Simulation summary

At the r2SCAN+rVV10 level, a free-standing 2D crystal of tungsten diselenide (biaxially strained in plane by +1%) shows a mean electron effective mass of 0.31 m_e. According to PBE, Ga4P2AsSb [Pmm2, No. 25] (under biaxial strain of -1% in the (100) plane) has a mean electron effective mass of 0.04 m_e. At the PBEsol level, a free-standing 2D crystal of indium monoselenide (uniaxially strained by +4% along a shortest lattice vector) shows a mean electron effective mass of 0.33 m_e. According to PBEsol, Ba3Al2SnO8 [Cm] has a mean electron effective mass of 0.44 m_e.